Calculated properties

a 4-atom Zn cluster on α-cristobalite SiO2(101) with 4.9 F per nm² (unreacted with the surface) was studied in HSE06+D3(BJ)//r2SCAN+rVV10 (remark: the same calculation in r2SCAN+rVV10 missed its lab check; the flat form may be barely stable, or a saddle; the flat form isn't level), where its energy of the heaped or upright form less the flat-lying form equals -0.34 eV.

Within DD-PBE0 on HSE06 geometries, Al_Hf-La_Hf in m-HfO2 (charge -1, spin 1/2, about C1 symmetry, nucleus: O with 1 O at 2.11 Å and 3 Hf at 2.12 to 2.15 Å, 2.11 Å from the atom with the most spin) (remark: this charge is never the stable one) is found to have an isotropic ¹⁷O hyperfine coupling a of -72.5 MHz, an axial ¹⁷O hyperfine coupling b (A∥ = a + 2b) of -79.0 MHz, a quadrupole coupling eQVzz/h of ¹⁷O of -6.56 MHz and a net spin on the atom (in its Voronoi cell) of 0.477 electrons.

Within r2SCAN+rVV10//rev-vdW-DF2, the elementary step *CH2CHCH2 → *CH2CHCH + *H on the Ni/Si-terminated (010) facet of NiSi in the cell setting with b < a < c (remark: not checked against measurements) is found to have a reaction energy (each species adsorbed separately) of 0.05 eV.

A Ga atom (with a share of the trapped electrons; neighbours O at 1.83, 1.91 and 1.97 Å; nearest metal Zn at 2.34 Å; 4.07 Å from the defect) at interstitial H (charge -1; as a hydroxyl; nearest metals Zn at 2.2 Å, Zn at 2.3 Å, Zn at 2.4 Å, Zn at 2.5 Å and Zn at 2.8 Å) in a-Ga-Zn-O (cation ratio Ga:Zn = 1:1) was studied in r2SCAN (remark: not checked against measurements; a learned potential made the glass; metals trap two of the electrons; includes a lasting rearrangement of the glass; without the cell's charged background, about 0.2 eV higher per unit of positive charge; with the core hole its sign may differ), where its initial-state Ga 1s binding-energy shift (relative to its element's mean in the defect-free film) equals -0.14 eV and its initial-state Ga 1s binding-energy shift (relative to the same atom without the defect) equals -0.07 eV.

Within PBE0-D3(BJ) on r2SCAN+rVV10 geometries, the reaction Al-O + H2O → Al-OH + H-O of one molecule with one Al-O bond in LaAlO3 (amorphous) (single site picked for low TS energy, d(Al–O) = 1.71 Å, attacked Al coordination 4 O, leaving O coordination 1 Al + 2 La, angles to the bond at that O = 128°, 130°) (remark: not checked against measurements; a learned potential made the glass; other bonds change too; the search is unsure in glasses with a metal; includes a lasting rearrangement of the glass) is found to have an energy of the molecule beside the bond before it reacts (relative to the free gas and the empty glass) of -0.38 eV.

Within PBE0-D3(BJ)/SMD//B3LYP-D4, Ge–Ge bond rupture on HF2⁻ attack in aqueous medium (germanium represented by the cluster Ge(OH)2F–GeH3) (3 additional explicit H₂O, etchant at 1 mol L⁻¹, alternative pathway (associative) rather than the lowest found) (remark: this method missed its lab check; the vibrations don't confirm a saddle; ωB97M-V's barriers for Ge and SiGe are far above those from measured etch rates) is found to have a Gibbs energy barrier at 25 °C (largest rise from the reactants or any minimum reached first) of 147.7 kJ/mol.

Within harmonic transition-state theory on optB88-vdW//rev-vdW-DF2, CH3CH2OH* dissociation to CH3CH2O* + H* on CO/Mo(110) with 10.7 CO species/nm² (surface cell area 1.12 nm²) (remark: the same calculation in rev-vdW-DF2 missed its lab check on clean surfaces' barriers; any barrier to entering the layer is left out) is found to have a log10 of the reaction probability per collision from the gas (300 °C, if the layer doesn't block it) of -4.5.

Within DD-r2SCAN, Ga_Al-Si_Al in alpha-Al2O3 in R-3c (most stable configuration of each charge state) (remark: not checked against measurements) is found to have a relaxation volume (charge -1, Fermi level at the valence band top) of 11.1 Å³, a relaxation volume (charge -1, Fermi level at the conduction band bottom) of 3.1 Å³, a slope of the formation energy with tensile biaxial strain in the (001) plane (charge -1, Fermi level at the valence band top) of -468 meV/% and a slope of the formation energy with tensile strain under uniaxial stress along [100] (charge -1, Fermi level at the valence band top) of -165 meV/%.

gaseous InBr3(SMe2) (name: tribromo(dimethyl sulfide)indium) was studied in G0W0@ωB97X-D3(BJ)//ωB97X-D3(BJ) (remark: not checked against measurements), where its binding energy of occupied level 14 (counted from the highest, with levels of like energy grouped) equals 23.6 eV, its binding energy of occupied level 15 (counted from the highest, with levels of like energy grouped) equals 24.1 eV, its binding energy of occupied level 16 (counted from the highest, with levels of like energy grouped) equals 25.2 eV, its binding energy of occupied level 17 (counted from the highest, with levels of like energy grouped) equals 25.3 eV and its binding energy of occupied level 18 (counted from the highest, with levels of like energy grouped) equals 26.7 eV.

The point defect Pd_Al in tetragonal ordered AlSb0.5As0.5 in P-4m2 (alloy with ordered site occupancies) was studied in DD-RSH-CAM, where its distance from the Pd atom to its nearest neighbour, As (charge +1) equals 2.43 Å, its displacement of the Pd atom from the lattice site (charge +1) equals 0.40 Å, its distance from the Pd atom to its nearest neighbour, As (charge 0) equals 2.48 Å, its displacement of the Pd atom from the lattice site (charge 0) equals 0.27 Å, its distance from the Pd atom to its nearest neighbour, As (charge -1) equals 2.51 Å and its displacement of the Pd atom from the lattice site (charge -1) equals 0.08 Å.

an intact Si-Si bond near the interface of SiO2 atop strain-relaxed Si0.5Ge0.5(001) (0.5 Å into the Si0.5Ge0.5 from interface 1, at a site bonded to 1 Ge + 1 O + 2 Si, Fermi level at the VBM of Si0.5Ge0.5) was studied in HISS (remark: one site in one model; not checked against measurements), where its formation energy from the neutral site as built (charge 0) equals 0.00 eV.

Within optB88-vdW on rev-vdW-DF2 geometries, an ordered monolayer of the amine C4H11N (R-NH2 → RNH2*, R = butyl) on bare WC(0001), ending in W (remark: not checked against measurements; a small difference, which magnifies errors) is found to have a reaction energy per added molecule (on going from 3.90 to 4.55 per nm², negative if favourable) of -1.2 eV and a reaction energy per added molecule (on going from 4.55 to 5.47 per nm², negative if favourable) of -0.9 eV.

rutile-structured TiO2 with 2 aluminum substituted for titanium and 1 missing oxygen atom per 8 formula units (lowest arrangement found, (110) film strained 50% of the way to the lattice of MoO2, space group Cm) was studied in PBEsol (remark: not checked against measurements; the film keeps a shear from its dopants' order), where its strain imposed on the film's plane through the basal lattice constant (positive if tensile) equals 3.27 % and its strain imposed on the film's plane through lattice constant c (positive if tensile) equals -2.96 %.

Within HSE06, Ta_Zr-O_i in monoclinic ZrO2 (charge 0, spin 1/2, about C1 symmetry, nucleus: Zr with 8 O at 2.08 to 2.36 Å, 2.11 Å from the atom with the most spin) (remark: this charge is never the stable one; the isotropic part is numerically unsure by about 3 MHz; the isotropic part lacks core polarization) is found to have a principal ⁹¹Zr hyperfine value (smallest in size) of 15.7 MHz, a principal ⁹¹Zr hyperfine value (middle in size) of 16.2 MHz and a principal ⁹¹Zr hyperfine value (largest in size) of 17.1 MHz.

An O atom (bonded to 4 In; 3.33 Å from the defect) at an O vacancy holding two H (charge +2; as one H on metal and a hydroxyl; the missing O was bonded to 3 In and 1 Ga; nearest metals Ga at 1.8 Å, In at 2.2 Å, In at 2.5 Å, In at 2.8 Å and In at 3.6 Å) in amorphous In-Ga-Zn-O (In:Ga:Zn = 10:1:1) was studied in r2SCAN (remark: such values missed their lab check; a learned potential made the glass; includes a lasting rearrangement of the glass; the sign means little, as η is near 1), where its quadrupole coupling C_Q of ¹⁷O equals 1.49 MHz and its field-gradient asymmetry η equals 0.98.

Within HISS, V_O near the HfSiO4/Si(001) interface (0.7 Å into the amorphous HfSiO4 from interface 2, the lower (001) face of Si against HfSiO4, at a site bonded to 2 Hf + 1 Si, Fermi level at the VBM of Si, against O2 molecules) (remark: one site in one model; not checked against measurements) is found to have a formation energy (charge +1) of 5.50 eV and a formation energy (charge 0) of 5.60 eV.

The etch step SOCl2(g) → Cl (on 2 La) + SOCl (on 1 La and 1 O), with the surface's La-O formed (SOCl2 breaking its S-Cl bond) on bare hexagonal La2O3(0001) (1.20 nm² surface cell) was studied in r2SCAN+rVV10, where its highest occupied level of the slab (before the step, relative to vacuum) equals -5.80 eV, its lowest unoccupied level of the slab (before the step, relative to vacuum) equals -1.34 eV and its change in the cell's outward dipole (with the products adsorbed, from the surface before the step) equals -0.64 e Å.

Within PBEsol (partly with r2SCAN force constants) + T-matrix, the point defect Li_i in diamond (C) (net charge -1 e) (remark: not checked against measurements; from a small supercell, whose images affect the defect strongly) is found to have a lowest resonant phonon-scattering frequency (sharp or broad, from the scattering phase shifts) of 16 THz.

Within r2SCAN+rVV10, polar orthorhombic (Pca21) Hf0.5Zr0.5O2 with Ho on 12.5% of the cation sites and compensating vacancies on 3.12% of the O sites (stress-free, one quasi-random Hf14Zr14Ho4O62 cell, single domain, axis 1 the long one and 3 along the polarization as counted from fluorite) is found to have a clamped-ion elastic constant C33 of 424 GPa.

Within RPBE//r2SCAN+rVV10, the ligand transfer F* + BBr3 → Br* + BFBr2, which hands Br to a top Al atom (originally bonded to 6 F) on α-AlF3(01-12) at its sixfold site (1.92 nm² cell) (remark: r2SCAN+rVV10 missed its lab check on barriers; a more strongly bound state lies off this path) is found to have an overall barrier (largest rise from any state to a later one, desorption included) of 0.63 eV.

an O vacancy with added H near the interface of HfO2 on Si(001) (6.5 Å into the amorphous HfO2 from interface 1, the upper (001) face of Si against HfO2) was studied in HSE06 (remark: one site in one model; the passivant doesn't stay bonded at the defect; its depth differs with its charge; this method missed its lab check), where its isotropic Hf-177 hyperfine coupling of the atom with the most spin (charge state +2) equals 122.6 MHz.

a single Re adatom on bare β-Si3N4(0001) (unreacted with the surface) was studied in r2SCAN+rVV10 (remark: this method missed its lab check; the surface is metastable, as it has a lower form), where its binding energy against the free atom (positive if bound) equals 5.75 eV.

Within r2SCAN, an In atom (with a share of the trapped electrons; neighbours O at 2.07, 2.12 and 2.17 Å; nearest metal In at 2.77 Å; 1.47 Å from the defect) at an O vacancy with one H 2.6 Å away (charge -1; as H on metal; the missing O was bonded to 3 In; the metals nearest to the vacant site are In at 1.5 Å, In at 2.0 Å, In at 2.3 Å, Ga at 3.1 Å and Zn at 3.2 Å) in amorphous In-Ga-Zn-O (In:Ga:Zn = 2:3:1) (remark: not checked against measurements; a learned potential made the glass; metals trap two of the electrons, and in HSE06 such forms are almost never as stable as charge +1; without the cell's charged background, about 0.2 eV higher per unit of positive charge; with the core hole its sign may differ) is found to have an initial-state In 1s binding-energy shift (relative to its element's mean in the defect-free film) of -0.11 eV and an initial-state In 1s binding-energy shift (relative to the same atom without the defect) of 0.16 eV.

2H-MoS2 (P63/mmc) with Re on 3.12% of the Mo sites (5.8×10²⁰ cm⁻³) (bulk layered crystal, periodic array of neutral dopants, at the undoped r2SCAN+rVV10 lattice, no spin-orbit coupling) was studied in r2SCAN on r2SCAN+rVV10 geometries (remark: not checked against measurements; the sampled k-points may miss some valleys), where its Fermi level above the conduction band edge (undoped host with as many electrons in jellium) equals 0.092 eV.

Within ωB97M-V/SMD//B3LYP-D4 with no outer waters, the aqueous conversion of [Ce(C2O4)2(H2O)5] (capped square antiprismatic, singlet, ligand bound by 4 carboxyl O) to [Ce(C2O4)2(H2O)3] (capped trigonal prismatic, singlet, ligand bound by 4 carboxyl O) (balanced by liquid water; ligand, in any protonation state: oxalate) (remark: not checked against measurements) is found to have a standard Gibbs energy change at 25 °C of 2.9 kJ/mol.

Within r2SCAN+rVV10//rev-vdW-DF2, the reaction Si2H6* → 2 SiH3* on Si-terminated CoSi2(111) precovered with 1.3 iPr-amd per nm² (1.49 nm² cell, iPr-amd: N,N'-diisopropylacetamidinate) (remark: not checked against measurements) is found to have a reaction energy (each species adsorbed separately) of -1.70 eV.

Within r2SCAN, an O atom (bonded to 1 In, 2 Ga and 1 Zn; to 1 In, 1 Ga and 1 Zn without the defect; 3.21 Å from the defect) at an O vacancy with one H 4.2 Å away (charge -1; as H on metal; the missing O was bonded to 1 In and 3 Zn; the metals nearest to the vacant site are Ga at 1.5 Å, In at 1.8 Å, Zn at 2.5 Å, Zn at 2.6 Å and Zn at 3.3 Å) in amorphous In-Ga-Zn-O (In:Ga:Zn = 1:1:4) (remark: not checked against measurements; a learned potential made the glass; metals trap two of the electrons, and in HSE06 such forms are almost never as stable as charge +1; without the cell's charged background, about 0.2 eV higher per unit of positive charge; with the core hole its sign may differ) is found to have an initial-state O 1s binding-energy shift (relative to its element's mean in the defect-free film) of 0.09 eV and an initial-state O 1s binding-energy shift (relative to the same atom without the defect) of 0.00 eV.

Within HSE06 ΔSCF on r2SCAN geometries, the O atom (of those within 4 Å) whose 1s level changes most at an O vacancy (charge 0) in amorphous In-Ga-Zn-O (In:Ga:Zn = 4:1:1) (remark: not checked against measurements; a learned potential made the glass; some sites may ionize in a larger cell; some sites aren't minima in HSE06; some sites include a lasting rearrangement of the glass) is found to have a core-level O 1s binding-energy shift (relative to its element's mean in the defect-free film, mean over 25 sites) of 0.08 eV, a core-level O 1s binding-energy shift (relative to its element's mean in the defect-free film, lowest of 25 sites) of -0.84 eV, a core-level O 1s binding-energy shift (relative to its element's mean in the defect-free film, highest of 25 sites) of 1.28 eV, a scatter (1σ) of the core-level O 1s binding-energy shift (over 25 sites) of 0.51 eV, a core-level O 1s binding-energy shift (relative to its element's mean in the defect-free film, mean over the 4 sites where it's bonded to 2 In and 1 Ga) of 0.25 eV and a core-level O 1s binding-energy shift (relative to its element's mean in the defect-free film, mean over the 3 sites where it's bonded to 2 In and 1 Zn) of -0.49 eV.

Within rev-vdW-DF2//r2SCAN+rVV10, the reaction C3H8(g) → CH(CH3)2* + H* (dissociative adsorption; CH(CH3)2 goes to the In atom and H to the N atom) at two top atoms that face each other across a trough (bare In and bare N) on clean InN(10-10) (1.61 nm² cell) (remark: r2SCAN+rVV10 missed its lab check on barriers) is found to have an activation barrier (from the adsorbed state) of 0.79 eV, a transition-state energy (relative to the separated reactants) of 0.42 eV, a reverse barrier of 1.49 eV and an overall barrier (largest rise from any state to a later one) of 0.79 eV.

rs-AlN with 16.7 cation% In and 16.7 cation% Y (fully relaxed Al32In8Y8N48 supercell, one special quasi-random structure) was studied in PBEsol (remark: not checked against measurements), where its lattice constant a equals 4.344 Å.

interstitial O near the interface of amorphous HfO2 on amorphous InGaZnO4 (3.8 Å into the amorphous HfO2 from interface 1, bonded to 3 Hf at charge +2, bonded to 1 Ga + 2 Hf + 1 In at charge -2, Fermi level at the VBM of amorphous InGaZnO4, against O2 molecules) was studied in HSE06 (remark: one site in one model; the defect moves or rebonds away from this site; not checked against measurements), where its formation energy (charge +1) equals -0.46 eV, its formation energy (charge 0) equals 0.65 eV and its formation energy (charge -1) equals 3.61 eV.

A Zn atom (bonded to 3 O and 1 H; to 4 O without the defect; 1.67 Å from the defect) at an O vacancy holding two H (charge +2; as one H on metal and a hydroxyl; the missing O was bonded to 1 Ga and 3 Zn; nearest metals Zn at 1.7 Å, Zn at 2.0 Å, Zn at 2.9 Å, Ga at 3.0 Å and Zn at 3.1 Å) in a-Ga-Zn-O (cation ratio Ga:Zn = 1:2) was studied in HSE06 on r2SCAN geometries (remark: such values missed their lab check; a learned potential made the glass; includes a lasting rearrangement of the glass), where its quadrupole coupling C_Q of ⁶⁷Zn equals 12.1 MHz.